DFT results

1. SiGe:Pb (F-43m, [Pb] = 1.5×10²¹ cm⁻³, 6.25% of the Ge sublattice), ordered alloy, periodic array of neutral dopants, at the undoped r2SCAN lattice, no spin-orbit coupling: DFT (r2SCAN) (remark: not checked against measurements) CB group velocity divided by that of the pristine host, corrected for supercell folding and taken at the level one electron per impurity atom would reach 1.01, spectral weight of the unfolded conduction band at the hypothetical EF for n = N_dopant 95 %, Pb contribution to the conduction band at the energy reached by filling it with one electron per dopant 4.2 %, pre-doping CB weight on the replaced atom at EF for 1 e⁻ per dopant 3.2 %
2. bulk SiGe (F-43m) in which 3.7% of the germanium sites are occupied by indium (impurity density 8.7×10²⁰ cm⁻³), ordered alloy, periodic array of neutral dopants, at the undoped r2SCAN lattice, no spin-orbit coupling: HSE06 on r2SCAN geometries (remark: not checked against measurements) band velocity at the Fermi surface normalized to the undoped band's (corrected for the dopant array's band folding) 1, spectral weight retained by the unfolded band at EF 78 %, In-projected weight of the band at EF 9.2 %, wavefunction weight of the undoped band on the replaced atom at kF 2.2 %